Relaxed structures from a DFT study of an S vacancy near the interface of amorphous HfO2 on monolayer MoS2

They can include metastable forms and reference structures, such as a clean host or a free molecule. Learned potentials proposed many of the starting structures, and made any amorphous part.

A reaction's end (H9Hf46Mo16O96S31, charge +1), relaxed in r2SCAN+rVV10:
198
Lattice="12.6898 0 0 0 10.9897 0 0 0 19.6023" pbc="T T T"
S 7.748 1.306 1.507
S 10.981 1.317 1.532
S 6.148 4.066 1.536
S 9.38 4.051 1.502
S 7.748 6.813 1.509
S 11.054 6.798 1.52
S 12.612 9.49 1.54
S 9.392 9.561 1.539
S 1.44 1.335 1.576
S 4.563 1.323 1.571
S 12.61 4.121 1.567
S 4.473 6.832 1.621
S 2.994 9.51 1.595
S 6.146 9.55 1.58
S 2.97 4.135 1.666
Mo 9.371 5.894 3.039
Mo 2.998 0.397 3.142
Mo 6.173 0.404 3.106
Mo 9.359 0.411 3.064
Mo 12.547 0.378 3.098
Mo 4.601 3.154 3.143
Mo 7.771 3.152 3.052
Mo 10.966 3.167 3.083
Mo 6.17 5.898 3.095
Mo 12.601 5.922 3.147
Mo 7.772 8.634 3.076
Mo 11.001 8.617 3.07
Mo 1.418 3.162 3.172
Mo 2.966 5.933 3.227
Mo 1.443 8.577 3.16
Mo 4.575 8.638 3.165
S 7.776 1.335 4.627
S 10.925 1.321 4.628
S 6.22 4.071 4.647
S 9.357 4.078 4.607
S 7.794 6.804 4.619
S 10.941 6.783 4.621
S 9.383 9.537 4.585
S 1.392 1.291 4.681
S 4.601 1.312 4.691
S 3.034 4.078 4.745
S 12.505 4.104 4.689
S 4.617 6.795 4.721
S 2.98 9.549 4.716
S 12.559 9.531 4.653
S 6.212 9.56 4.677
S 1.413 6.819 4.762
H 8.996 10.127 6.674
H 11.187 7.474 7.038
H 8.978 3.439 7.141
O 2.44 2.075 7.216
O 12.019 2.604 7.324
O 11.857 10.691 7.26
O 9.104 10.816 7.34
H 6.247 5.47 7.404
O 12.084 7.551 7.387
Hf 10.682 1.221 7.531
O 6.653 6.346 7.53
O 1.54 4.797 7.598
O 3.585 6.666 7.601
O 5.281 3.918 7.76
O 4.262 9.83 7.817
O 8.899 2.852 7.913
O 1.863 9.814 7.967
O 5.124 1.129 8.244
Hf 3.546 4.77 8.239
Hf 3.054 0.554 8.31
Hf 0.991 2.888 8.331
O 10.99 5.012 8.35
Hf 12.618 9.329 8.414
O 7.517 9.006 8.473
Hf 6.539 2.633 8.635
Hf 0.064 5.861 8.563
Hf 3.213 8.252 8.637
Hf 5.937 10.25 8.831
O 1.256 7.547 9.068
O 7.455 0.715 9.234
Hf 7.152 7.071 9.246
O 0.986 1.148 9.288
O 10.425 0.749 9.431
O 9.069 6.463 9.406
O 10.66 8.88 9.407
Hf 9.055 10.091 9.394
O 7.418 4.452 9.543
O 2.949 3.236 9.558
Hf 9.556 4.431 9.596
O 5.243 8.108 9.573
O 0.588 4.297 9.923
O 3.629 5.616 10.125
O 3.114 0.227 10.314
O 12.137 6.578 10.439
O 0.401 9.738 10.369
O 5.902 2.581 10.504
O 11.09 3.227 10.56
O 3.013 8.336 10.782
O 8.397 8.571 10.843
O 5.738 10.617 10.763
Hf 10.162 7.384 10.927
O 8.518 2.7 10.993
O 6.457 6.266 11.091
Hf 1.113 0.564 11.184
Hf 0.83 7.96 11.181
Hf 10.265 1.608 11.301
Hf 4.571 6.989 11.302
O 8.833 10.967 11.303
Hf 7.06 1.104 11.4
Hf 2.848 4.06 11.398
O 10.202 5.368 11.377
Hf 6.788 4.205 11.535
Hf 12.146 4.712 11.618
Hf 3.982 10.216 11.83
O 1.451 5.531 11.96
O 1.722 2.364 12.08
O 11.587 8.304 12.118
O 11.997 0.808 12.197
O 4.815 4.343 12.248
O 5.215 8.644 12.469
O 2.03 10.315 12.5
Hf 8.218 9.335 12.748
O 6.805 2.471 13.02
O 8.132 4.731 13.032
O 9.232 7.436 12.995
O 1.455 7.959 13.048
O 4.489 0.636 13.054
O 3.717 6.63 13.17
O 7.094 10.917 13.16
O 9.758 1.744 13.286
O 12.257 3.639 13.364
O 9.906 9.887 13.52
O 2.729 4.094 13.653
O 12.15 6.223 13.675
Hf 1.734 6.144 13.987
Hf 11.012 8.008 14.046
Hf 11.13 0.416 14.126
Hf 1.29 2.664 14.128
O 5.967 6.019 14.222
Hf 8.488 3.062 14.26
Hf 5.004 7.838 14.317
Hf 5.866 0.907 14.42
Hf 4.585 4.525 14.421
Hf 8.012 6.331 14.4
O 7.156 8.362 14.412
Hf 1.559 9.535 14.382
O 12.215 9.659 14.54
O 1.708 0.633 14.677
O 3.506 9.141 14.842
O 4.771 2.546 15.095
Hf 11.512 4.83 15.156
O 9.962 6.228 15.152
O 0.88 4.622 15.306
O 12.424 1.824 15.352
O 1.316 7.599 15.397
O 7.495 1.818 15.513
O 10.138 3.317 15.457
O 7.757 4.565 15.509
O 3.356 5.832 15.489
O 5.662 10.286 15.631
O 10.158 0.59 15.817
O 9.921 8.752 15.877
O 2.27 2.729 16.136
O 5.142 7.779 16.396
O 11.974 6.555 16.488
O 7.8 6.971 16.489
O 5.203 4.529 16.624
Hf 7.046 8.929 16.607
O 1.596 9.761 16.636
Hf 1.248 0.808 16.714
Hf 3.851 9.615 16.827
Hf 11.19 2.132 17.037
Hf 4.264 2.483 17.049
Hf 10.146 7.154 17.117
O 8.055 10.551 17.127
O 11.792 4.13 17.151
O 3.323 0.603 17.264
Hf 1.14 4.087 17.264
Hf 7.164 5.093 17.33
Hf 0.792 7.799 17.256
O 12.053 0.191 17.412
Hf 3.839 6.237 17.379
Hf 10.25 10.223 17.351
Hf 7.749 1.581 17.473
O 3.007 8.053 17.831
O 5.785 1.553 17.857
O 1.696 5.979 17.854
O 11.584 8.537 17.928
O 0.527 2.295 18.008
O 7.768 3.454 18.142
O 5.606 9.496 18.123
O 9.716 1.309 18.195
O 3.236 3.949 18.233
O 9.133 5.678 18.206
O 8.926 8.553 18.25
O 5.638 6.105 18.534
H 5.807 10.364 18.508
H 9.513 4.91 18.649
H 5.843 6.824 19.146
H 3.211 3.964 19.212
H 8.818 8.411 19.197

A reaction's end (H9Hf46Mo16O96S31, charge +1), relaxed in r2SCAN+rVV10:
198
Lattice="12.6898 0 0 0 10.9897 0 0 0 19.6023" pbc="T T T"
S 7.712 1.334 1.51
S 10.939 1.344 1.541
S 6.107 4.1 1.524
S 9.347 4.081 1.513
S 7.726 6.844 1.524
S 11.014 6.822 1.534
S 12.568 9.512 1.545
S 9.353 9.589 1.544
S 1.395 1.363 1.574
S 4.519 1.351 1.566
S 12.562 4.146 1.575
S 2.915 4.162 1.633
S 4.409 6.852 1.643
S 2.948 9.535 1.597
S 6.107 9.584 1.598
Mo 2.955 0.424 3.138
Mo 6.13 0.441 3.109
Mo 9.318 0.438 3.072
Mo 12.504 0.402 3.101
Mo 4.547 3.187 3.127
Mo 7.731 3.182 3.051
Mo 10.924 3.191 3.096
Mo 6.132 5.929 3.098
Mo 9.334 5.919 3.056
Mo 10.958 8.643 3.079
Mo 7.735 8.663 3.086
Mo 1.381 3.191 3.171
Mo 2.916 5.936 3.233
Mo 12.557 5.944 3.159
Mo 1.4 8.599 3.164
Mo 4.529 8.667 3.169
S 10.886 1.341 4.639
S 7.733 1.368 4.631
S 6.171 4.097 4.635
S 9.312 4.1 4.619
S 7.749 6.832 4.629
S 10.902 6.811 4.636
S 9.342 9.566 4.595
S 1.351 1.316 4.676
S 4.554 1.35 4.684
S 2.995 4.094 4.749
S 12.467 4.125 4.698
S 4.574 6.818 4.719
S 2.938 9.579 4.719
S 6.166 9.594 4.68
S 12.521 9.555 4.658
S 1.372 6.84 4.769
H 8.974 10.132 6.691
H 8.985 3.414 7.147
H 11.185 7.424 7.055
O 2.416 1.995 7.181
O 12.033 2.58 7.319
O 11.862 10.669 7.291
H 6.278 5.442 7.413
O 12.081 7.507 7.407
O 9.105 10.817 7.357
Hf 10.691 1.205 7.549
O 6.648 6.333 7.544
O 3.579 6.669 7.541
O 1.539 4.767 7.599
O 5.302 3.899 7.739
O 4.263 9.801 7.84
O 8.915 2.832 7.923
O 1.865 9.772 7.985
Hf 3.568 4.779 8.178
Hf 3.049 0.511 8.322
O 5.119 1.105 8.259
Hf 1.018 2.847 8.304
O 11.026 4.962 8.374
Hf 12.618 9.293 8.432
O 7.509 9.013 8.478
Hf 6.537 2.605 8.64
Hf 0.08 5.838 8.566
Hf 3.221 8.212 8.654
Hf 5.926 10.238 8.868
O 1.264 7.508 9.072
Hf 7.156 7.082 9.246
O 7.451 0.705 9.258
O 1.009 1.125 9.296
O 9.073 6.448 9.397
O 10.65 8.878 9.415
Hf 9.05 10.098 9.41
O 10.422 0.75 9.453
O 2.98 3.207 9.471
O 7.43 4.419 9.538
Hf 9.56 4.417 9.604
O 5.237 8.08 9.585
O 0.695 4.259 10.005
O 3.575 5.635 10.045
O 3.126 0.176 10.327
O 12.109 6.557 10.414
O 0.402 9.692 10.379
O 5.906 2.571 10.513
O 11.103 3.229 10.576
O 3.011 8.289 10.809
O 8.391 8.575 10.844
O 5.753 10.607 10.807
Hf 10.153 7.385 10.932
O 8.522 2.696 11.03
O 6.473 6.258 11.074
Hf 1.111 0.512 11.189
Hf 0.838 7.896 11.194
Hf 10.277 1.606 11.328
Hf 2.666 4.061 11.258
Hf 4.557 6.915 11.31
O 8.828 10.97 11.327
Hf 7.057 1.107 11.436
O 10.177 5.363 11.385
Hf 6.795 4.205 11.514
Hf 12.115 4.732 11.648
O 1.418 5.631 11.921
Hf 3.994 10.188 11.866
O 1.695 2.332 12.044
O 4.769 4.43 12.126
O 11.588 8.266 12.131
O 11.999 0.777 12.211
O 5.205 8.593 12.452
O 2.045 10.295 12.513
Hf 8.225 9.353 12.755
O 6.755 2.501 13.038
O 8.132 4.711 13.031
O 9.223 7.437 12.988
O 4.477 0.626 13.101
O 1.432 7.957 13.066
O 3.697 6.596 13.204
O 7.098 10.944 13.219
O 9.764 1.719 13.31
O 12.244 3.62 13.35
O 2.669 4.094 13.544
O 9.927 9.862 13.526
O 12.134 6.174 13.607
Hf 1.722 6.126 13.983
Hf 1.263 2.641 14.112
Hf 11.022 7.969 14.066
Hf 11.152 0.382 14.153
Hf 4.545 4.519 14.209
O 5.966 5.984 14.186
Hf 8.49 3.043 14.272
Hf 5.01 7.811 14.321
Hf 8.01 6.319 14.368
O 7.153 8.367 14.378
Hf 1.584 9.512 14.394
Hf 5.843 0.959 14.468
O 12.22 9.602 14.595
O 1.647 0.604 14.659
O 3.563 9.196 14.826
O 4.808 2.703 15.147
Hf 11.511 4.826 15.141
O 9.937 6.199 15.122
O 12.399 1.84 15.341
O 0.879 4.618 15.289
O 10.133 3.323 15.449
O 1.458 7.579 15.394
O 7.493 1.83 15.544
O 7.751 4.557 15.513
O 3.397 5.702 15.499
O 5.708 10.385 15.74
O 10.152 0.59 15.82
O 9.771 8.782 15.895
O 2.236 2.674 16.082
O 11.948 6.739 16.246
O 5.24 7.837 16.324
O 7.831 6.954 16.459
Hf 7.157 8.946 16.524
O 1.644 9.751 16.639
Hf 1.266 0.802 16.709
Hf 3.908 9.593 16.83
Hf 11.181 2.159 17.033
O 5.311 4.62 17.01
Hf 4.215 2.611 17.116
O 11.77 4.205 17.139
Hf 10.134 7.182 17.087
Hf 0.791 7.83 17.212
O 8.058 10.589 17.198
O 3.348 0.616 17.265
Hf 1.168 4.061 17.262
Hf 7.261 5.098 17.324
O 12.063 0.185 17.388
Hf 3.72 6.039 17.416
Hf 10.234 10.26 17.383
Hf 7.711 1.597 17.519
O 1.554 6.023 17.811
O 3.07 7.989 17.789
O 5.777 1.727 17.93
O 11.56 8.527 17.915
O 0.485 2.303 17.984
O 7.959 3.48 18.111
O 3.13 4.08 18.09
O 9.743 1.293 18.208
O 8.9 8.55 18.248
O 5.726 9.246 18.17
O 9.186 5.76 18.276
H 5.723 7.667 18.539
O 5.712 6.647 18.598
H 9.585 4.966 18.654
H 5.979 9.886 18.848
H 8.751 8.323 19.172
H 5.675 6.455 19.553

A reaction's end (H9Hf46Mo16O96S31, charge +1), relaxed in r2SCAN+rVV10:
198
Lattice="12.6898 0 0 0 10.9897 0 0 0 19.6023" pbc="T T T"
S 4.363 1.376 1.543
S 7.565 1.368 1.524
S 5.962 4.122 1.513
S 9.184 4.116 1.534
S 7.57 6.885 1.51
S 1.224 1.399 1.572
S 10.768 1.386 1.571
S 2.753 4.187 1.593
S 12.388 4.186 1.577
S 4.288 6.882 1.572
S 10.837 6.862 1.558
S 2.777 9.564 1.565
S 5.951 9.616 1.571
S 9.165 9.646 1.587
S 12.38 9.567 1.559
Mo 12.344 0.449 3.116
Mo 2.794 0.456 3.117
Mo 5.967 0.468 3.097
Mo 9.15 0.479 3.111
Mo 4.388 3.218 3.097
Mo 7.565 3.215 3.065
Mo 10.763 3.233 3.117
Mo 5.97 5.959 3.066
Mo 9.165 5.96 3.069
Mo 1.237 8.632 3.143
Mo 4.366 8.693 3.128
Mo 7.557 8.697 3.091
Mo 10.78 8.684 3.098
Mo 1.224 3.233 3.156
Mo 2.767 5.978 3.173
Mo 12.393 5.984 3.161
S 7.549 1.4 4.65
S 5.99 4.138 4.622
S 9.142 4.141 4.635
S 7.567 6.863 4.622
S 9.158 9.593 4.617
S 1.213 1.362 4.676
S 4.39 1.383 4.66
S 10.735 1.385 4.666
S 2.844 4.144 4.705
S 12.323 4.169 4.702
S 4.406 6.849 4.675
S 10.74 6.848 4.651
S 1.24 6.872 4.737
S 2.782 9.605 4.687
S 5.98 9.621 4.666
S 12.367 9.587 4.652
H 8.994 10.138 6.695
H 11.205 7.471 7.013
H 8.992 3.426 7.142
O 2.498 2.088 7.208
O 12.044 2.605 7.319
O 11.882 10.711 7.255
H 6.296 5.443 7.42
O 12.101 7.556 7.366
O 9.139 10.811 7.372
Hf 10.698 1.232 7.544
O 6.721 6.311 7.544
O 1.59 4.799 7.596
O 3.64 6.637 7.651
O 5.334 3.899 7.793
O 4.311 9.841 7.802
O 8.93 2.837 7.915
O 1.899 9.835 7.943
Hf 3.108 0.571 8.304
O 5.186 1.122 8.257
Hf 1.021 2.889 8.312
Hf 3.593 4.737 8.268
O 11.011 5.027 8.311
Hf 12.649 9.334 8.377
Hf 0.099 5.859 8.544
O 7.583 8.99 8.484
Hf 3.24 8.272 8.594
Hf 6.603 2.617 8.653
Hf 5.992 10.23 8.827
O 1.282 7.562 9.028
Hf 7.225 7.05 9.248
O 7.509 0.693 9.268
O 1.035 1.152 9.278
O 10.464 0.744 9.448
O 9.137 6.466 9.422
O 10.721 8.87 9.419
Hf 9.115 10.075 9.414
O 5.313 8.111 9.539
O 2.968 3.203 9.578
O 7.493 4.437 9.56
Hf 9.626 4.436 9.588
O 0.553 4.283 9.853
O 3.749 5.526 10.167
O 3.165 0.22 10.311
O 0.428 9.759 10.333
O 5.968 2.566 10.527
O 12.217 6.568 10.451
O 11.124 3.211 10.569
O 3.062 8.33 10.708
O 5.793 10.582 10.765
O 8.464 8.551 10.865
O 8.556 2.673 11.025
Hf 10.24 7.372 10.956
O 6.51 6.244 11.094
Hf 0.872 7.998 11.14
Hf 1.163 0.555 11.161
Hf 4.632 7.017 11.226
Hf 10.311 1.6 11.321
O 8.895 10.945 11.338
Hf 7.111 1.074 11.416
Hf 3.013 3.971 11.447
O 10.271 5.358 11.371
Hf 6.888 4.184 11.556
Hf 12.224 4.685 11.612
Hf 4.045 10.227 11.839
O 1.549 5.361 11.943
O 1.807 2.307 12.094
O 11.66 8.305 12.143
O 12.047 0.783 12.212
O 4.941 4.208 12.312
O 5.213 8.613 12.48
O 2.072 10.255 12.453
Hf 8.292 9.318 12.761
O 4.551 0.688 13.013
O 9.32 7.412 13.017
O 1.561 7.876 12.972
O 6.9 2.447 13.07
O 8.236 4.702 13.069
O 3.785 6.51 13.065
O 7.133 10.88 13.176
O 9.824 1.736 13.311
O 12.335 3.595 13.374
O 12.225 6.163 13.586
O 9.958 9.833 13.605
O 2.83 4.006 13.698
Hf 1.846 6.052 13.925
Hf 11.196 0.371 14.128
Hf 1.345 2.599 14.124
Hf 11.13 7.957 14.102
O 6.075 5.962 14.196
Hf 8.569 3.044 14.317
Hf 4.99 7.702 14.283
Hf 1.65 9.457 14.323
Hf 5.916 0.955 14.406
Hf 4.699 4.459 14.431
Hf 8.101 6.319 14.396
O 7.201 8.343 14.383
O 12.319 9.621 14.523
O 1.73 0.546 14.659
O 3.614 9.159 14.796
Hf 11.624 4.852 15.125
O 4.803 2.521 15.162
O 10.019 6.219 15.175
O 0.985 4.598 15.317
O 1.516 7.531 15.293
O 12.45 1.742 15.354
O 3.537 5.871 15.426
O 10.244 3.346 15.451
O 7.53 1.831 15.591
O 7.881 4.604 15.563
O 5.703 10.412 15.679
O 10.127 0.643 15.774
O 10.165 8.787 16.003
O 2.257 2.58 16.109
O 12.052 6.753 16.234
O 5.276 7.835 16.303
Hf 6.998 8.963 16.475
O 5.352 4.544 16.615
O 7.958 7.098 16.603
O 1.687 9.669 16.627
Hf 1.256 0.706 16.694
Hf 3.913 9.556 16.812
Hf 11.228 2.193 16.994
Hf 4.233 2.425 17.111
O 11.87 4.198 17.14
Hf 10.267 7.13 17.158
Hf 1.069 7.688 17.18
O 3.32 0.536 17.306
Hf 1.258 3.976 17.276
Hf 10.162 10.368 17.339
O 8.041 10.471 17.344
O 12.048 0.061 17.408
Hf 7.251 5.141 17.367
Hf 3.893 5.943 17.423
Hf 7.703 1.601 17.56
O 3.148 7.903 17.746
O 1.741 5.894 17.802
O 5.776 1.56 17.979
O 0.49 2.223 17.968
O 3.29 3.972 18.041
O 5.635 9.418 18.12
O 9.736 1.387 18.15
O 7.768 3.473 18.183
O 9.231 5.666 18.226
O 12.004 7.984 18.289
O 5.707 6.178 18.515
O 9.633 8.627 18.545
H 5.846 10.254 18.561
H 9.6 4.913 18.704
H 5.83 7.015 18.981
H 8.805 8.585 19.033
H 11.864 8.433 19.133

A reaction's end (H9Hf46Mo16O96S31, charge +1), relaxed in r2SCAN+rVV10:
198
Lattice="12.6898 0 0 0 10.9897 0 0 0 19.6023" pbc="T T T"
S 4.558 1.245 1.549
S 7.74 1.23 1.497
S 10.961 1.245 1.521
S 6.142 3.995 1.508
S 9.363 3.982 1.486
S 12.579 4.038 1.543
S 7.742 6.743 1.502
S 11.017 6.732 1.508
S 12.585 9.441 1.527
S 9.381 9.487 1.542
S 1.428 1.268 1.554
S 2.967 4.046 1.598
S 4.494 6.749 1.597
S 2.989 9.451 1.576
S 6.139 9.47 1.572
H 1.431 6.731 2.156
Mo 7.757 3.079 3.038
Mo 9.36 5.824 3.029
Mo 2.988 0.326 3.119
Mo 6.162 0.33 3.094
Mo 9.347 0.341 3.062
Mo 12.534 0.313 3.083
Mo 1.413 3.103 3.142
Mo 4.58 3.085 3.105
Mo 10.953 3.096 3.064
Mo 6.162 5.823 3.075
Mo 12.568 5.843 3.118
Mo 1.427 8.527 3.133
Mo 10.992 8.546 3.07
Mo 4.559 8.558 3.15
Mo 7.76 8.558 3.077
Mo 2.97 5.838 3.177
S 7.76 1.264 4.619
S 10.918 1.258 4.618
S 6.198 3.992 4.626
S 9.344 4.003 4.596
S 7.779 6.724 4.614
S 10.931 6.708 4.616
S 9.373 9.468 4.59
S 12.552 9.471 4.648
S 1.387 1.234 4.665
S 4.586 1.248 4.667
S 3.025 4.005 4.715
S 12.497 4.03 4.668
S 1.408 6.741 4.737
S 4.601 6.708 4.699
S 2.97 9.481 4.7
S 6.191 9.484 4.668
H 9.03 10.118 6.694
H 11.121 7.468 7.138
O 2.443 2.068 7.197
H 9.01 3.441 7.161
O 11.857 10.681 7.239
O 12.034 2.597 7.299
O 9.113 10.829 7.338
H 6.26 5.474 7.427
O 12.053 7.548 7.377
O 6.67 6.353 7.529
Hf 10.695 1.218 7.561
O 1.553 4.802 7.588
O 3.592 6.671 7.6
O 5.287 3.923 7.766
O 4.269 9.839 7.804
O 8.922 2.837 7.918
O 1.865 9.822 7.949
O 5.129 1.134 8.249
Hf 3.06 0.559 8.313
Hf 1 2.891 8.327
Hf 3.558 4.776 8.264
O 10.979 5.018 8.333
Hf 12.619 9.324 8.411
O 7.527 9.016 8.471
Hf 0.063 5.856 8.565
Hf 3.216 8.264 8.629
Hf 6.549 2.633 8.653
Hf 5.94 10.252 8.842
O 1.254 7.555 9.039
O 7.463 0.717 9.238
O 0.996 1.152 9.285
Hf 7.164 7.08 9.254
O 10.45 0.74 9.45
O 9.077 6.473 9.416
O 10.664 8.885 9.403
Hf 9.057 10.097 9.41
O 7.434 4.45 9.545
O 2.938 3.238 9.558
Hf 9.568 4.438 9.61
O 5.255 8.127 9.565
O 0.554 4.297 9.892
O 3.663 5.6 10.14
O 3.125 0.219 10.312
O 12.154 6.585 10.438
O 0.406 9.743 10.357
O 5.907 2.585 10.514
O 11.089 3.229 10.573
O 3.015 8.329 10.759
O 8.403 8.582 10.846
O 5.752 10.619 10.774
Hf 10.175 7.392 10.941
O 8.522 2.699 11.002
O 6.461 6.271 11.087
Hf 1.124 0.564 11.186
Hf 0.842 7.97 11.175
Hf 10.274 1.611 11.325
Hf 4.577 7.011 11.302
O 8.838 10.977 11.312
Hf 7.064 1.111 11.424
Hf 2.897 4.038 11.428
O 10.22 5.377 11.378
Hf 6.806 4.21 11.549
Hf 12.166 4.714 11.631
Hf 3.999 10.237 11.855
O 1.479 5.487 11.95
O 1.751 2.35 12.082
O 11.606 8.307 12.124
O 12.013 0.804 12.204
O 4.841 4.315 12.268
O 5.201 8.649 12.479
O 2.037 10.298 12.489
Hf 8.232 9.35 12.761
O 4.508 0.678 13.043
O 6.824 2.488 13.034
O 8.158 4.733 13.029
O 9.25 7.444 12.987
O 1.474 7.939 13.034
O 3.727 6.606 13.152
O 7.104 10.932 13.181
O 9.778 1.746 13.303
O 12.281 3.627 13.367
O 9.929 9.885 13.522
O 12.168 6.2 13.639
O 2.75 4.078 13.671
Hf 1.76 6.124 13.985
Hf 11.155 0.407 14.143
Hf 1.299 2.646 14.139
Hf 11.036 7.992 14.058
O 5.993 6.012 14.199
Hf 8.509 3.075 14.28
Hf 5.007 7.814 14.334
Hf 5.868 0.948 14.444
Hf 4.609 4.526 14.437
Hf 8.029 6.341 14.389
O 7.164 8.377 14.393
Hf 1.58 9.509 14.382
O 12.229 9.637 14.562
O 1.687 0.597 14.671
O 3.537 9.163 14.836
O 4.764 2.568 15.135
O 9.97 6.224 15.129
Hf 11.543 4.836 15.163
O 0.911 4.622 15.323
O 12.424 1.816 15.355
O 1.361 7.587 15.379
O 7.497 1.851 15.536
O 10.162 3.328 15.463
O 7.789 4.585 15.515
O 3.402 5.865 15.485
O 5.689 10.365 15.67
O 10.159 0.597 15.819
O 9.884 8.777 15.88
O 2.242 2.657 16.114
O 11.961 6.634 16.379
O 5.227 7.862 16.366
O 7.827 6.988 16.472
O 5.263 4.563 16.618
Hf 7.07 8.961 16.581
O 1.618 9.735 16.646
Hf 1.255 0.78 16.719
Hf 3.877 9.576 16.845
Hf 11.2 2.155 17.039
Hf 4.209 2.527 17.099
Hf 10.138 7.169 17.096
O 11.805 4.16 17.162
Hf 0.794 7.794 17.234
O 8.055 10.6 17.178
O 3.319 0.591 17.305
Hf 1.198 4.053 17.293
Hf 7.171 5.135 17.325
O 12.048 0.184 17.423
Hf 3.779 6.052 17.447
Hf 10.232 10.245 17.354
Hf 7.723 1.624 17.502
O 3.049 7.978 17.809
O 5.777 1.636 17.931
O 1.585 5.996 17.876
O 11.568 8.519 17.944
O 0.521 2.282 18.021
O 3.222 4.066 18.069
O 5.634 9.506 18.148
O 9.722 1.353 18.205
O 7.797 3.507 18.16
O 9.157 5.719 18.236
O 8.902 8.561 18.24
O 5.651 6.194 18.528
H 5.829 10.388 18.503
H 9.536 4.903 18.583
H 5.813 7.074 18.892
H 8.775 8.383 19.176
